First-principles data

Q: What does HSE06 give for a trivalent germanium center (three Ge-Ge back bonds) plus added chlorine near the (001) Ge/Al<sub>2</sub>O<sub>3</sub> boundary (interface 1 (Al<sub>2</sub>O<sub>3</sub> on the upper Ge(001) face), 0.3 Å into the Ge) (remark: one site in one model; shallow levels aren't counted; a lower structure may be missing; the passivant also bonds to other atoms)?
A: The most stable charge state over the full Ge bandgap is 0.00 e.